Task: estimate the rev-vdW-DF2 result for an ordered monolayer of the phosphonic acid C2H7O3P (R-PO(OH)2 → RPO3H* + H*, R = ethyl, H* on a surface anion) on uncoated AlN(101̄0) substrate (areal density 3.24 nm⁻², 1-molecule supercell) (remark: not checked against measurements; protons moved, so the layer isn't quite the equation's product).
Answer: reaction energy per molecule (from the uncoated surface and the gas, negative if favourable) -6.70 eV and reaction energy per area (from the uncoated surface and the gas, negative if favourable) -21.7 eV/nm²

Task: estimate the PBEsol on HSE06 geometries result for N on O's site next to Sr on Hf's site in HfZrO4 (Pc) (polar orthorhombic phase, Hf and Zr in alternate (001) planes, charge 0, spin 1/2, on the O site with 2 Hf and 1 Zr at a mean 2.11 Å, about C1 symmetry, nucleus: Hf with 7 O at 1.99 to 2.64 Å and 1 N at 2.17 Å, 2.17 Å from the atom with the most spin) (remark: the isotropic part lacks core polarization).
Answer: isotropic ¹⁷⁷Hf hyperfine coupling a -13.5 MHz and axial ¹⁷⁷Hf hyperfine coupling b (A∥ = a + 2b) 0.91 MHz

Q: What does HSE06 on r²SCAN geometries give for an O atom (bonded to 1 In, 1 Ga and 2 Zn; 3.18 Å from the defect) at an O vacancy (charge 0; the missing O was bonded to 2 Ga and 2 Zn; nearest metals Ga at 1.3 Å, Zn at 1.8 Å, Zn at 2.0 Å, Ga at 2.4 Å and Ga at 3.2 Å) in In-Ga-Zn oxide (amorphous, 1:2:1 metal atomic ratio) (remark: such values missed their lab check; a learned potential made the glass; includes a lasting rearrangement of the glass)?
A: The quadrupole coupling C_Q of ¹⁷O is 2.92 MHz.

Q: What does PBE0-D3(BJ)/SMD//B3LYP-D4 give for Si–N bond scission in aqueous Si(OH)₃-NHBH₂, a molecular model of SiBN, by H2O with the aid of H₃PO₄ (direct mechanism with no adduct intermediate, 3 additional explicit waters, etchant concentration 1 mol/L) (remark: this method missed its lab check)?
A: The Gibbs energy of the reactant complex relative to the separated reactants (25 °C) is 9.1 kJ/mol.

Q: What does r²SCAN + Landauer transport give for Co in fcc Ir (at the Σ3 (111)[11̄0] coherent twin STGB) (solute in place of Ir, solute density per area 1.3 nm⁻²) (remark: this method missed its lab check on pure metals' clean boundaries; the functionals differ widely on the added resistance; what a magnetic solute adds depends strongly on the functional; may not be converged)?
A: The specific resistance of one spin channel alone (spin up) is 0.386 fΩ m² and the specific resistance of one spin channel alone (spin down) is 0.265 fΩ m².

Q: What does harmonic transition-state theory on optB88-vdW//rev-vdW-DF2 give for the reaction Cu(Me-amd)* → Cu* + Me-amd* on Al-terminated θ-CuAl2(001) precovered with 15.7 Al per nm² (1.46 nm² cell, Me-amd: N,N'-dimethylacetamidinate) (remark: the same calculation in rev-vdW-DF2 missed its lab check on clean surfaces' barriers; the surface itself rearranges; an adsorbed state may be short-lived; may be too fast, as any rise to the separated fragments isn't counted)?
A: The log10 of the forward rate constant in s⁻¹ (200 °C) is 8.3, the log10 of the forward rate constant in s⁻¹ (300 °C) is 9.1 and the log10 of the forward rate constant in s⁻¹ (400 °C) is 9.6.

Q: What does optB88-vdW//rev-vdW-DF2 give for Al(C₂H₅)F(a) → Al(C₂H₅)(a) + F(a) on RuAl(110)-Al/Ru (remark: this method puts whole depositions too far uphill)?
A: The reaction energy (each species adsorbed separately) is 0.50 eV.

Q: What does PBEsol with a finer k-mesh on r²SCAN+rVV10 geometries give for a wurtzite Al₀.₆₇Sc₀.₃₃N(0001) film sandwiched between two Pt(111) electrodes under short-circuit boundary conditions (8 cation planes thick, ordered alloy with zigzag chains of the rarer cation, fcc Pt strained to fit the film, abrupt single-domain model, with Sc in place of all the outermost cations at its top interface, at the top electrode) (remark: the same calculation in r2SCAN+rVV10 missed its lab check; a band edge may be pinned at the Fermi level; includes any change in the interface's bonding)?
A: The change in the electron barrier on polarization switching (pointing away from the electrode minus toward it) is -0.69 eV.

Q: What does r²SCAN+rVV10 on rev-vdW-DF2 geometries give for an ordered monolayer of the phosphonic acid C12H11O3P (R-PO(OH)2 → RPO3H* + ½ H2, R = biphenyl-4-yl) on adsorbate-free Ta(110) surface (remark: not checked against measurements; a small difference, which magnifies errors)?
A: The reaction energy per added molecule (on going from 3.72 to 4.35 per nm², negative if favourable) is -3.2 eV.

Q: What does rev-vdW-DF2 give for the reaction Al(N(CH3)2)* → Al* + N(CH3)2* on Al/Rh-terminated RhAl(110) precovered with 15.8 Al per nm² (1.01 nm² surface supercell) (remark: the surface itself rearranges)?
A: The Al-N distance in the transition state (breaking bond) is 3.04 Å, the magnitude of the transition state's imaginary frequency (rigid slab) is 58 cm-1 and the zero-point correction to the forward barrier is -0.04 eV.

Q: What does HSE06 on r²SCAN geometries give for a Ga atom (bonded to 5 O; to 6 O without the defect; 1.99 Å from the defect) at an O vacancy (charge 0; the missing O was bonded to 1 In and 3 Ga; nearest metals Ga at 1.5 Å, Ga at 2.0 Å, Ga at 2.4 Å, In at 2.5 Å and Ga at 3.2 Å) in amorphous In-Ga-Zn oxide (In:Ga:Zn = 1:4:1) (remark: such values missed their lab check; a learned potential made the glass)?
A: The quadrupole coupling C_Q of ⁷¹Ga is -14.8 MHz.

Q: What does HISS give for interstitial oxygen in low-density amorphous InGaZnO₄ (5.53 g/cm³) (averaged across sites, EF at the CBM, relative to half the O₂ energy) (remark: a learned potential made the glass; not checked against measurements, and a related check on crystals missed)?
A: The formation energy (charge -2) is -2.29 eV.

Task: estimate the DFT-HSE06 result for Be on Ga's site next to Li on Ga's site in beta-Ga2O3 (C2/m) (charge -2, spin 1/2, on the Ga site with 4 O at a mean 1.84 Å and the Ga site with 6 O at a mean 2.00 Å, about C1 symmetry, nucleus: O with 1 Be at 1.66 Å and 2 Ga at 1.93 Å, 2.6 Å from the atom with the most spin).
Answer: principal ¹⁷O hyperfine value (smallest in size) 1.26 MHz, principal ¹⁷O hyperfine value (middle in size) 1.42 MHz, principal ¹⁷O hyperfine value (largest in size) -21.4 MHz and core-polarization part of the isotropic ¹⁷O hyperfine coupling 6.17 MHz

Task: estimate the r²SCAN+rVV10 result for Sb₂Te₃ (R3̄m, No. 166) (tetradymite structure, (0001)[11̄00] shear, other stresses relaxed).
Answer: volume change (at 1.4% shear strain) 0.0 %, volume change (at 3.5% shear strain) 0.3 %, volume change (at 4.4% shear strain) 0.5 %, volume change (at 5.2% shear strain) 0.7 %, volume change (at 6.1% shear strain) 1.0 % and volume change (at 7% shear strain) 1.2 %

Task: estimate the DFT-HSE06 result for interstitial O in the SiO₂/Si(001) interface region (0.4 Å into Si from interface 1, 2 Si bonds at q = +2, 2 Si bonds at q = -2) (remark: one site in one model; one charge is only metastable; includes a wider rearrangement of the stack; the defect moves or rebonds away from this site; its depth differs with its charge; this method missed its lab check).
Answer: transition level above valence band of Si (+2/+1) -0.09 eV, transition level below conduction band of Si (+2/+1) 1.22 eV, transition level above valence band of amorphous SiO2 (+2/+1) 3.51 eV, transition level below conduction band of amorphous SiO2 (+2/+1) 3.97 eV, transition level above valence band of Si (+2/0) -1.34 eV and transition level below conduction band of Si (+2/0) 2.46 eV

Task: estimate the ωB97M-V on a saddle from the learned potential OrbMol-v2 result for gas-phase SiH₄ oxidative addition to the (acac)Cu fragment giving (acac)CuH(SiH₃) (acac: acetylacetonate) (remark: not checked against measurements; DFT didn't confirm this saddle).
Answer: transition-state electronic energy relative to the separated reactants (triplet path, step 1 of 2) 281.0 kJ/mol and transition-state electronic energy relative to the separated reactants (triplet path, step 2 of 2) 275.0 kJ/mol

Task: estimate the r²SCAN on r²SCAN+rVV10 geometries result for a Pca2_1 ZrO₂ (001) slab in vacuum (6 cation layers) (polarization along c, 1×2 cell, OH⁻-capped positive face and H⁺-capped negative face with 2 of each per cell, 1 Nb replacing Zr and 1 N replacing O per 53 Å² cell, dopants in the outermost cation layer of the H⁺-capped face) (remark: the same calculation in r2SCAN+rVV10 missed its lab check).
Answer: segregation energy from the film's middle (negative if favorable) -1.264 eV per Nb

Task: estimate the r²SCAN ΔSCF result for a Ga atom (neighbours O at 1.83, 1.84, 1.92 and 2.01 Å; H at 1.79 Å; nearest metal Ga at 2.99 Å; 1.79 Å from the defect) at an O vacancy with one H 2.1 Å away (charge -1; as H on metal; the missing O was bonded to 1 In and 3 Zn; the metals nearest to the vacant site are Zn at 1.6 Å, Zn at 1.9 Å, In at 2.0 Å, Zn at 2.7 Å and Zn at 3.3 Å) in In-Ga-Zn oxide (amorphous, 3:1:1 metal atomic ratio) (remark: not checked against measurements; a learned potential made the glass; it may ionize in a larger cell; metals trap two of the electrons, and in HSE06 such forms are almost never as stable as charge +1; without the cell's charged background, about 0.2 eV higher per unit of positive charge).
Answer: core-level Ga 2p binding-energy shift (relative to its element's mean in the defect-free film) -0.27 eV

Task: estimate the DFT-r2SCAN result for one impact of a neutral 50 eV Ar atom on Mo(110), with half a layer of O in threefold hollows (2×1) (incident along the normal, on a line that passes 0.72 Å from O 1.1 Å above the top and 0.97 Å from Mo 0.1 Å below the top, slab at 0 K, at the moment of the greatest force on the projectile) (remark: not checked against measurements; one trajectory, not a mean).
Answer: potential energy (relative to the slab at rest and the projectile far away) 32.42 eV

Q: What does LAK on r²SCAN geometries give for hexagonal SiC (4H, P6₃mc) with 3.0×10²¹ Be atoms/cm³ occupying 6.25% of the C positions (ordered neutral k-site dopants, 4 Si neighbors, undoped-host lattice (r2SCAN), site sym. 3m, w/o SOC) (remark: not checked against measurements; another form is close in energy, and other methods may prefer it; the valence band edge is ill-defined)?
A: The shift on doping of the lowest level into which the valence band edge splits (majority spin) is -0.152 eV, the spectral weight of the lowest level into which the valence band edge splits (majority spin) is 65 %, the shift on doping of the second-lowest level into which the valence band edge splits (majority spin) is 2.122 eV and the spectral weight of the second-lowest level into which the valence band edge splits (majority spin) is 22 %.

Q: What does DFT-r2SCAN give for an O atom (neighbours Zn at 1.84 Å (which has 3 O), Zn at 1.94 Å (4 O), Zn at 1.96 Å (4 O), Zn at 2.24 Å (4 O); 3.4 Å from the defect) at an O vacancy holding one H (charge +1; as H on metal; the missing O was bonded to 4 Zn; nearest metals Zn at 1.9 Å, Zn at 2.0 Å, Zn at 2.1 Å, Zn at 2.7 Å and Zn at 3.4 Å) in amorphous InZnO_x (In/Zn = 1/3) (remark: such values missed their lab check; a learned potential made the glass)?
A: The quadrupole coupling C_Q of ¹⁷O is 2.94 MHz and the field-gradient asymmetry η is 0.41.

Task: estimate the harmonic transition-state theory on optB88-vdW//rev-vdW-DF2 result for AlH(CH₃)₂* → Al(CH₃)₂* + H* on Cl-precovered Al/Ni-terminated NiAl(110) (7.5 Cl/nm²) (0.94 nm² surface supercell) (remark: the same calculation in rev-vdW-DF2 missed its lab check on clean surfaces' barriers; the layer rearranges into a higher form than its reference, and a lower one may exist; the saddle has no imaginary mode on a rigid slab; the saddle is mainly another motion than the bond's breaking).
Answer: log10 of the forward rate constant in s⁻¹ (200 °C) 11.5, log10 of the forward rate constant in s⁻¹ (300 °C) 11.8, log10 of the forward rate constant in s⁻¹ (400 °C) 11.9 and log10 of the backward rate constant in s⁻¹ (300 °C, per site at unit coverages) 9.5

Q: What does DD-r²SCAN give for Cu substituting for Ga next to N substituting for As in zinc-blende GaAs (F4̄3m, No. 216) (most stable configuration of each charge state)?
A: The relaxation volume (charge -2, Fermi level at the valence band top) is -32.8 Å³, the relaxation volume (charge -2, Fermi level at the conduction band bottom) is -69.1 Å³, the slope of the formation energy with tensile biaxial strain in the (001) plane (charge -2, Fermi level at the valence band top) is 175 meV/%, the slope of the formation energy with tensile strain under uniaxial stress along [110] (charge -2, Fermi level at the valence band top, minimum over orientations) is 79 meV/% and the slope of the formation energy with tensile strain under uniaxial stress along [110] (charge -2, Fermi level at the valence band top, maximum over orientations) is 94 meV/%.

Task: estimate the DFT-HSE06 result for Hf on Si's site near the interface of HfO2 on Si(001) (0.4 Å into the amorphous HfO2 from interface 2, the lower (001) face of Si against HfO2, at a site bonded to 2 O + 2 Si) (remark: one site in one model; one charge is only metastable; the glass itself may hold the carrier; includes a wider rearrangement of the stack; this method missed its lab check; includes rebonding).
Answer: vertical level above valence band of Si (charge -1 to 0) 1.07 eV, relaxation energy after the vertical transition (charge -1 to 0) 0.63 eV and mass-weighted displacement ΔQ between the charge states (0/-1) 17.8 amu^½ Å